formula  symmetry  method  result  measured
Heusler AlFe2V  -  r2SCAN  mass density 6.96 g/cm3; formation energy ΔEcp relative to the most competing phases -43 meV atom⁻¹; cohesion energy 4.66 eV per atom  -
Ru2Ta  Pnma, No. 62  r2SCAN  mass density 14.11 g/cm3; formation energy ΔEcp relative to the most competing phases 41 meV atom⁻¹; cohesion energy 7.17 eV per atom; total DOS at the Fermi energy 0.62 per eV per atom  -
lead(II) telluride  Cmcm, No. 63  rev-vdW-DF2  mass density 8.17 g/cm3; formation energy ΔEcp relative to the most competing phases 50 meV atom⁻¹  PbTe (NaCl-type, Fm-3m): density 8.219 g/cm³
GaTe2Y  R-3m, No. 166  r2SCAN+rVV10  mass density 5.60 g/cm3; formation energy ΔEcp relative to the most competing phases 92 meV atom⁻¹; cohesion energy 4.16 eV per atom  -
GaInMgO8Zn4  R3m, No. 160  r2SCAN  mass density 5.63 g/cm3; formation energy ΔEcp relative to the most competing phases 21 meV atom⁻¹; cohesion energy 4.29 eV per atom  -
Ni3O9Sr4  P321, No. 150  r2SCAN+U  mass density 5.55 g/cm3; formation energy ΔEcp relative to the most competing phases -5 meV atom⁻¹  -
Au2CoFeO4  P2/m, No. 10  r2SCAN+U  mass density 10.14 g/cm3; formation energy ΔEcp relative to the most competing phases 28 meV atom⁻¹  -
NdTe2Tl  R-3m, No. 166  r2SCAN+rVV10  mass density 6.99 g/cm3; formation energy ΔEcp relative to the most competing phases -29 meV atom⁻¹  density 6.9 g/cm³ (α-NaFeO2 type, X-ray density)
HfTeW  P4/nmm, No. 129  r2SCAN  mass density 11.02 g/cm3; formation energy ΔEcp relative to the most competing phases 549 meV atom⁻¹; cohesion energy 5.56 eV per atom; total DOS at the Fermi energy 0.63 per eV per atom  -
zinc monoarsenide  Pbca, No. 61  r2SCAN  mass density 6.00 g/cm3; formation energy ΔEcp relative to the most competing phases 23 meV atom⁻¹; cohesion energy 2.37 eV per atom  -
CuO6Pt2Sr  Cmmm, No. 65  r2SCAN+U  mass density 8.76 g/cm3; formation energy ΔEcp relative to the most competing phases 43 meV atom⁻¹  -
γ-samarium metaborate  -  r2SCAN  mass density 5.38 g/cm3; formation energy ΔEcp relative to the most competing phases 26 meV atom⁻¹  -
CdCuHgInS4  I-4, No. 82  r2SCAN+rVV10  mass density 5.59 g/cm3; formation energy ΔEcp relative to the most competing phases 16 meV atom⁻¹; cohesion energy 3.20 eV per atom  -
Cd2Ga2Ni3Pd  P4/mmm, No. 123  PBEsol  mass density 9.82 g/cm3; formation energy ΔEcp relative to the most competing phases 55 meV atom⁻¹; total DOS at the Fermi energy 0.40 per eV per atom  -
O9Te3W  R-3, No. 148  r2SCAN+rVV10  mass density 6.52 g/cm3; cohesion energy 4.67 eV per atom  -
MoOs6  P63/m, No. 176  r2SCAN  mass density 20.64 g/cm3; formation energy ΔEcp relative to the most competing phases 21 meV atom⁻¹; cohesion energy 7.79 eV per atom; total DOS at the Fermi energy 0.71 per eV per atom  -
HgAl2Se2  R-3m  r2SCAN+rVV10  mass density 5.27 g/cm3; formation energy ΔEcp relative to the most competing phases 69 meV atom⁻¹; cohesion energy 3.32 eV per atom  -
W3MoAl4B4  Pmm2  r2SCAN  mass density 9.58 g/cm3; formation energy ΔEcp relative to the most competing phases -1 meV atom⁻¹; cohesion energy 6.09 eV per atom; total DOS at the Fermi energy 0.19 per eV per atom  -
Ni15O16  P-1, No. 2  r2SCAN  mass density 6.66 g/cm3; formation energy ΔEcp relative to the most competing phases 34 meV atom⁻¹; cohesion energy 4.85 eV per atom; total DOS at the Fermi energy 0.35 per eV per atom  -
CdInSbTe2Zn  Cc, No. 9  r2SCAN+rVV10  mass density 5.72 g/cm3; formation energy ΔEcp relative to the most competing phases 35 meV atom⁻¹; cohesion energy 2.63 eV per atom  -
AsBr2Re4S8  P-1, No. 2  r2SCAN+rVV10  mass density 6.20 g/cm3; formation energy ΔEcp relative to the most competing phases 21 meV atom⁻¹; cohesion energy 4.71 eV per atom  -
Mn2OSrTe2  Pmmn, No. 59  r2SCAN+rVV10  mass density 5.10 g/cm3; formation energy ΔEcp relative to the most competing phases -4 meV atom⁻¹; cohesion energy 4.31 eV per atom  -
SrOs2Be2  I4/mmm  SCAN  mass density 9.66 g/cm3; total DOS at the Fermi energy 0.69 per eV per atom  -
Ti4Pt4AlGe3  P-43m  r2SCAN  mass density 9.54 g/cm3; formation energy ΔEcp relative to the most competing phases 31 meV atom⁻¹; cohesion energy 5.66 eV per atom; total DOS at the Fermi energy 0.94 per eV per atom  -
NiRhY2  Fm-3m, No. 225  r2SCAN  mass density 7.18 g/cm3; formation energy ΔEcp relative to the most competing phases 34 meV atom⁻¹; cohesion energy 5.17 eV per atom; total DOS at the Fermi energy 0.53 per eV per atom  -
Zn4GeO6  P3  r2SCAN  mass density 4.97 g/cm3; formation energy ΔEcp relative to the most competing phases 51 meV atom⁻¹; cohesion energy 4.10 eV per atom  -
Ge3La2Se5Te5  Pmn21, No. 31  vdW-DF3-opt2  mass density 6.12 g/cm3; formation energy ΔEcp relative to the most competing phases 41 meV atom⁻¹; total DOS at the Fermi energy 0.17 per eV per atom  -
Bi4GeTe7  P-3m1, No. 164  r2SCAN  mass density 7.16 g/cm3; formation energy ΔEcp relative to the most competing phases 21 meV atom⁻¹; cohesion energy 2.63 eV per atom  density 7.638 g/cm³ (trigonal, calculated from lattice parameters)
rock-salt silver(I) chloride  -  r2SCAN+rVV10  mass density 5.72 g/cm3; formation energy ΔEcp relative to the most competing phases -49 meV atom⁻¹; cohesion energy 2.91 eV per atom  density 5.55 g/cm³ (halite type, X-ray density), cohesive energy 533.3 kJ/mol (298 K)
SiO(SO3)  I-4  r2SCAN+rVV10  mass density 2.40 g/cm3; cohesion energy 5.15 eV per atom  -
As2Cr2Fe2O9  Pbam, No. 55  r2SCAN+U  mass density 4.54 g/cm3; formation energy ΔEcp relative to the most competing phases 1 meV atom⁻¹  -
AmO  Fm-3m  r2SCAN  mass density 13.43 g/cm3; cohesion energy 5.36 eV per atom; total DOS at the Fermi energy 0.57 per eV per atom  density 13.397 g/cm³ (fcc)